Calculated properties

- Mn7LiCu4 [Pmm2]: PBEsol (remark: doubtful) theoretical density 7.981 g/cm^3, average nearest-neighbor distance 2.433 Å, lattice parameter along the a axis 2.501 Å, unit-cell edge length b 7.606 Å, unit cell dimension c 7.062 Å, mean Mn-site bond distance (CN = 12) 2.502 Å
- Pb2MgSi2O7 [P-421m]: PBEsol theoretical density 5.915 g/cm^3, average nearest-neighbor distance 1.776 Å, lattice parameter along the a axis 8.053 Å, unit cell dimension c 5.254 Å, mean Pb-site bond distance (CN = 8) 2.722 Å
- NiSc5 [P63/mmc]: PBEsol theoretical density 3.692 g/cm^3, average nearest-neighbor distance 2.713 Å, lattice parameter along the a axis 6.078 Å, unit cell dimension c 7.972 Å, mean distance between the Sc site and its first-shell neighbors 3.228 Å
- beta-MnNi, -2% uniaxial strain along [001]: PBEsol theoretical density 7.991 g/cm^3, average nearest-neighbor distance 2.485 Å, shortest Mn–neighbor distance in the first coordination shell 2.485 Å, distance from Mn to its farthest first-shell neighbor 2.485 Å, mean ε_trans 0.987 %
- BiSc2SbO6 [R3]: r2SCAN theoretical density 5.921 g/cm^3, lattice parameter along the a axis 5.832 Å, mean Sc-site bond distance (CN = 6) 2.136 Å
- Zn2Au4ScMg [R3m], R3m order with 75% unlike pairs: r2SCAN theoretical density 12.02 g/cm^3, average nearest-neighbor distance 2.745 Å, lattice parameter along the a axis 4.553 Å, unit cell dimension c 45.59 Å
- ordered Mg0.5Zn0.5LaIn [Cmme]: r2SCAN theoretical density 5.942 g/cm^3, average nearest-neighbor distance 3.046 Å, lattice parameter along the a axis 6.447 Å, unit-cell edge length b 16.11 Å, unit cell dimension c 6.425 Å
- HgCl2 [P-3m1]: HSE06+D3 theoretical density 5.695 g/cm^3, average nearest-neighbor distance 2.688 Å, lattice parameter along the a axis 3.940 Å, unit cell dimension c 5.887 Å, minimum nearest-neighbour distance for Hg 2.688 Å [observed: HgCl2 (orthorhombic, Pnma): density 5.6 g/cm³ (298 K)]
- CaGe3Te4 [Pm]: HSE06 theoretical density 5.580 g/cm^3, average nearest-neighbor distance 2.807 Å, lattice parameter along the a axis 4.317 Å, unit-cell edge length b 4.266 Å, unit cell dimension c 12.55 Å, conventional-cell β 98.33 degrees
- SnZn2Ru3 [P-3m1]: PBEsol theoretical density 10.72 g/cm^3, average nearest-neighbor distance 2.593 Å, lattice parameter along the a axis 4.312 Å, unit cell dimension c 5.317 Å, mean distance between the Ru site and its first-shell neighbors 2.789 Å
- AgMgBa [P4/nmm]: r2SCAN theoretical density 4.696 g/cm^3, average nearest-neighbor distance 3.101 Å, lattice parameter along the a axis 4.713 Å, unit cell dimension c 8.580 Å, mean Ag-site bond distance (CN = 4) 2.879 Å
- CTe2 [Pbcn], at 2 GPa: r2SCAN+rVV10 theoretical density 5.150 g/cm^3, average nearest-neighbor distance 1.907 Å, minimum nearest-neighbour distance for Te 1.907 Å
- Pb4La3 [Immm]: r2SCAN theoretical density 8.636 g/cm^3, average nearest-neighbor distance 3.233 Å, lattice parameter along the a axis 4.525 Å, unit-cell edge length b 4.814 Å, unit cell dimension c 21.99 Å, mean distance between the Pb site and its first-shell neighbors 3.126 Å
- BiTe2I4 [P-1]: HSE06+D3 theoretical density 5.173 g/cm^3, average nearest-neighbor distance 2.937 Å, lattice parameter along the a axis 7.870 Å, unit-cell edge length b 8.283 Å, unit cell dimension c 9.906 Å, mean distance between the I site and its first-shell neighbors 3.083 Å
- Mg3STe2 [Imm2]: r2SCAN theoretical density 3.377 g/cm^3, average nearest-neighbor distance 2.573 Å, lattice parameter along the a axis 4.374 Å, unit-cell edge length b 13.18 Å, unit cell dimension c 6.146 Å, mean Mg-site bond distance (CN = 4) 2.684 Å
- ordered MgSe0.125Te0.875 [R3m]: r2SCAN theoretical density 3.701 g/cm^3, average nearest-neighbor distance 2.751 Å, lattice parameter along the a axis 4.521 Å, unit cell dimension c 88.70 Å, mean Mg-site bond distance (CN = 4) 2.771 Å
- CrSn2Te2F2 [P-4m2]: PBEsol (remark: not the ground state) theoretical density 6.210 g/cm^3, average nearest-neighbor distance 2.562 Å, lattice parameter along the a axis 3.999 Å, unit cell dimension c 9.745 Å, mean Cr-site bond distance (CN = 4) 2.657 Å
- Pd3B2 [Imma]: PBEsol theoretical density 9.409 g/cm^3, average nearest-neighbor distance 2.121 Å, lattice parameter along the a axis 2.925 Å, unit-cell edge length b 5.745 Å, unit cell dimension c 14.32 Å, mean distance between the Pd site and its first-shell neighbors 2.189 Å
- CuAgPb2S2F2 [P-4m2]: HSE06 theoretical density 7.822 g/cm^3, average nearest-neighbor distance 2.549 Å, lattice parameter along the a axis 4.013 Å, unit cell dimension c 9.069 Å, mean Pb-site bond distance (CN = 4) 2.530 Å
- VNbB2 [P-1]: r2SCAN theoretical density 6.681 g/cm^3, average nearest-neighbor distance 2.053 Å, lattice parameter along the a axis 5.437 Å, unit-cell edge length b 5.452 Å, unit cell dimension c 6.365 Å
- IrV5Si2 [P-4m2]: r2SCAN theoretical density 8.146 g/cm^3, average nearest-neighbor distance 2.396 Å, lattice parameter along the a axis 4.640 Å, unit cell dimension c 4.763 Å, mean Ir-site bond distance (CN = 14) 2.727 Å
- MnTe2 [P-3m1]: r2SCAN+rVV10 theoretical density 6.507 g/cm^3, average nearest-neighbor distance 2.720 Å, lattice parameter along the a axis 3.929 Å, unit cell dimension c 5.919 Å, minimum nearest-neighbour distance for Mn 2.720 Å [observed: MnTe2 (Pa-3): density 6.15 g/cm³ (from lattice constant)]
- Al2HgAgO4 [P-6m2]: r2SCAN theoretical density 7.630 g/cm^3, average nearest-neighbor distance 2.001 Å, lattice parameter along the a axis 2.889 Å, unit cell dimension c 12.84 Å, mean Hg-site bond distance (CN = 2) 2.440 Å
- ordered Sn0.5Ge0.5C2 [Cm]: r2SCAN theoretical density 5.508 g/cm^3, average nearest-neighbor distance 1.700 Å, lattice parameter along the a axis 9.180 Å, unit-cell edge length b 2.756 Å, unit cell dimension c 5.973 Å, conventional-cell β 107.2 degrees
- niobium diarsenide [Pa-3]: r2SCAN theoretical density 6.283 g/cm^3, average nearest-neighbor distance 2.569 Å, lattice parameter along the a axis 6.355 Å, minimum nearest-neighbour distance for Nb 2.657 Å [observed: NbAs2 (monoclinic, C2/m): density 7.41 g/cm³]
- Zn4CuRh3 [Cmcm]: r2SCAN theoretical density 9.984 g/cm^3, average nearest-neighbor distance 2.562 Å, lattice parameter along the a axis 5.977 Å, unit-cell edge length b 11.81 Å, unit cell dimension c 5.974 Å, mean distance between the Rh site and its first-shell neighbors 2.654 Å
- MnHfTe4 [P-3m1]: r2SCAN+rVV10 theoretical density 7.118 g/cm^3, average nearest-neighbor distance 2.796 Å, lattice parameter along the a axis 3.939 Å, unit cell dimension c 12.91 Å, mean Hf-site bond distance (CN = 6) 2.875 Å
- vanadium digermanide [Pnma]: r2SCAN theoretical density 7.155 g/cm^3, average nearest-neighbor distance 2.557 Å, lattice parameter along the a axis 6.267 Å, unit-cell edge length b 3.413 Å, unit cell dimension c 8.516 Å, mean V-site bond distance (CN = 9) 2.640 Å
- Sn8PdCoLa4 [Cm]: r2SCAN theoretical density 7.383 g/cm^3, average nearest-neighbor distance 2.828 Å, lattice parameter along the a axis 9.173 Å, unit-cell edge length b 9.111 Å, unit cell dimension c 9.278 Å, conventional-cell β 104.3 degrees
- TiNbNiAl5 [P2]: r2SCAN theoretical density 4.606 g/cm^3, average nearest-neighbor distance 2.664 Å, lattice parameter along the a axis 4.938 Å, unit-cell edge length b 5.379 Å, unit cell dimension c 4.989 Å, conventional-cell β 114.5 degrees
- PtHgF6 [R-3]: r2SCAN theoretical density 7.493 g/cm^3, average nearest-neighbor distance 1.997 Å, lattice parameter along the a axis 5.117 Å, unit cell dimension c 14.94 Å, mean Pt-site bond distance (CN = 6) 1.952 Å [observed: density 7.55 g/cm³ (LiSbF6 type, powder), a = 5.13, c = 14.81 Å (LiSbF6 type, powder)]
- magnesium sulphide [P3m1]: HSE06 theoretical density 2.069 g/cm^3, average nearest-neighbor distance 2.448 Å, lattice parameter along the a axis 4.003 Å, unit cell dimension c 32.59 Å, mean Mg-site bond distance (CN = 4) 2.449 Å [observed: MgS (cubic, Fm-3m): density 2.68 g/cm³ (298 K)]